[r2SCAN+rVV10] octafluorocyclobutane adsorbed on Ir(111), with a quarter layer of O in fcc hollows (2×2), adsorbed without dissociation, 0.98/nm²: substrate deformation energy E_def,sub = 0.00 eV, molecular deformation energy on adsorption = 0.02 eV, interaction term of the adsorption energy, with adsorbate and surface in their deformed geometries = -0.52 eV, nonlocal dispersion component of E_ads = -0.40 eV
[r2SCAN+rVV10] atomic Cl adsorbed on fluorinated hexagonal La2O3(0001), with 15.0 F per nm², surface coverage 0.83 /nm² (remark: one of several forms of this termination; the surface is metastable, as it has a lower form): substrate deformation energy E_def,sub = 2.34 eV, interaction term of the adsorption energy, with adsorbate and surface in their deformed geometries = -3.83 eV, nonlocal dispersion component of E_ads = -0.11 eV, ZPE change on adsorption = 0.03 eV, highest harmonic wavenumber of the adsorbate = 223 cm⁻¹
[r2SCAN+rVV10] HfCp(NMe2)3 adsorbed on Ru(0001), with a quarter layer of O in hcp hollows (2×2), adsorbed without dissociation, 0.99/nm²: substrate deformation energy E_def,sub = 0.48 eV, molecular deformation energy on adsorption = 2.00 eV, interaction term of the adsorption energy, with adsorbate and surface in their deformed geometries = -4.74 eV, nonlocal dispersion component of E_ads = -1.42 eV
[r2SCAN+rVV10] HfI4 adsorbed on amorphous SiO2 functionalized with Si-CH3 groups at 4.1 per nm², adsorbed without dissociation, 0.69/nm² (remark: one small patch, and a learned potential made the glass; at best metastable, as a reacted form is lower in r2SCAN+rVV10): substrate deformation energy E_def,sub = 0.41 eV, molecular deformation energy on adsorption = 1.14 eV, interaction term of the adsorption energy, with adsorbate and surface in their deformed geometries = -2.37 eV, nonlocal dispersion component of E_ads = -0.62 eV, ZPE change on adsorption = 0.01 eV, highest harmonic wavenumber of the adsorbate = 192 cm⁻¹
[r2SCAN+rVV10] HNEt2 adsorbed on bare α-Al2O3(0001), adsorbed without dissociation, 0.73/nm²: substrate deformation energy E_def,sub = 0.38 eV, molecular deformation energy on adsorption = 0.15 eV, interaction term of the adsorption energy, with adsorbate and surface in their deformed geometries = -2.82 eV, nonlocal dispersion component of E_ads = -0.39 eV
[r2SCAN+rVV10] AlCl3 on fluorinated monoclinic HfO2(-111) with 18.3 F/nm², adsorbed without dissociation, 0.76/nm² (remark: the surface is metastable, as it has a lower form; a bond of the surface opens): substrate deformation energy E_def,sub = 1.64 eV, molecular deformation energy on adsorption = 0.79 eV, interaction term of the adsorption energy, with adsorbate and surface in their deformed geometries = -3.97 eV, nonlocal dispersion component of E_ads = -0.29 eV, ZPE change on adsorption = 0.04 eV, highest harmonic wavenumber of the adsorbate = 627 cm⁻¹
[r2SCAN+rVV10] SiH2I2 adsorbed on a free sheet of graphene, coverage 0.77 per nm², intact: substrate deformation energy E_def,sub = 0.00 eV, molecular deformation energy on adsorption = 0.00 eV, interaction term of the adsorption energy, with adsorbate and surface in their deformed geometries = -0.41 eV, nonlocal dispersion component of E_ads = -0.28 eV, ZPE change on adsorption = 0.01 eV, highest harmonic wavenumber of the adsorbate = 2262 cm⁻¹
[r2SCAN+rVV10] atomic nitrogen adsorbate on unpassivated Cu2O(111), surface coverage 0.81 /nm² (remark: distant slab atoms move, so it may depend on the cell's size; the surface is metastable, as it has a lower form): substrate deformation energy E_def,sub = 0.99 eV, interaction term of the adsorption energy, with adsorbate and surface in their deformed geometries = -3.61 eV, nonlocal dispersion component of E_ads = -0.10 eV, ZPE change on adsorption = 0.10 eV, highest harmonic wavenumber of the adsorbate = 654 cm⁻¹
[r2SCAN+rVV10] Mo(CO)6 on Si(100)-(2×1) with each dimer atom capped by a single Cl, adsorbed without dissociation, 0.85/nm²: substrate deformation energy E_def,sub = 0.00 eV, molecular deformation energy on adsorption = 0.00 eV, interaction term of the adsorption energy, with adsorbate and surface in their deformed geometries = -0.33 eV, nonlocal dispersion component of E_ads = -0.26 eV
[r2SCAN+rVV10] EtCOOH adsorbed on bare monoclinic WO3(001), adsorbed without dissociation, 0.92/nm²: substrate deformation energy E_def,sub = 0.34 eV, molecular deformation energy on adsorption = 0.16 eV, interaction term of the adsorption energy, with adsorbate and surface in their deformed geometries = -2.03 eV, nonlocal dispersion component of E_ads = -0.39 eV
[r2SCAN+rVV10] HNMe2 adsorbed on hydroxylated wurtzite ZnO(0001), with 5.6 bridging OH per nm², adsorbed without dissociation, 0.92/nm² (remark: the slab has an unscreened polarization field; a bond of the surface opens): substrate deformation energy E_def,sub = 0.62 eV, molecular deformation energy on adsorption = 0.03 eV, interaction term of the adsorption energy, with adsorbate and surface in their deformed geometries = -1.78 eV, nonlocal dispersion component of E_ads = -0.33 eV
[r2SCAN+rVV10] HF adsorbate on the (110) face of chlorinated rutile TiO2, 2.6 terminal Cl/nm² and 2.6 bridging Cl/nm², adsorbed without dissociation, 0.87/nm²: substrate deformation energy E_def,sub = 0.32 eV, molecular deformation energy on adsorption = 0.22 eV, interaction term of the adsorption energy, with adsorbate and surface in their deformed geometries = -1.54 eV, nonlocal dispersion component of E_ads = -0.15 eV, ZPE change on adsorption = 0.05 eV, highest harmonic wavenumber of the adsorbate = 2301 cm⁻¹
[r2SCAN+rVV10] Sn(NMe2)4 adsorbed on bare TiN(100), adsorbed without dissociation, 0.86/nm² (remark: at best metastable, as a reacted form is lower in r2SCAN+rVV10): substrate deformation energy E_def,sub = 0.13 eV, molecular deformation energy on adsorption = 0.32 eV, interaction term of the adsorption energy, with adsorbate and surface in their deformed geometries = -1.86 eV, nonlocal dispersion component of E_ads = -0.89 eV
[r2SCAN+rVV10] OH on fluorinated cubic bixbyite Y2O3(111) with F_br at 3.1 nm⁻², adsorbed without dissociation, 0.52/nm² (remark: the gap nearly closes, so it's sensitive to the cell and method; a bond of the surface opens): substrate deformation energy E_def,sub = 1.94 eV, molecular deformation energy on adsorption = 0.01 eV, interaction term of the adsorption energy, with adsorbate and surface in their deformed geometries = -3.92 eV, nonlocal dispersion component of E_ads = -0.10 eV, ZPE change on adsorption = 0.12 eV, highest harmonic wavenumber of the adsorbate = 3855 cm⁻¹
[r2SCAN+rVV10] EtSH adsorbed on bare RuAl(110), coverage 1.00 per nm², intact (remark: at best metastable, as a reacted form is lower in r2SCAN+rVV10): substrate deformation energy E_def,sub = 0.21 eV, molecular deformation energy on adsorption = 0.03 eV, interaction term of the adsorption energy, with adsorbate and surface in their deformed geometries = -2.09 eV, nonlocal dispersion component of E_ads = -0.35 eV
[r2SCAN+rVV10] InMe3 adsorbed on bare In0.5Ga0.5As(110), coverage 0.69 per nm², intact (remark: partly dissociated, with a bond stretched by over 18%; the alloy is an ordered stand-in): substrate deformation energy E_def,sub = 0.69 eV, molecular deformation energy on adsorption = 2.46 eV, interaction term of the adsorption energy, with adsorbate and surface in their deformed geometries = -4.69 eV, nonlocal dispersion component of E_ads = -0.39 eV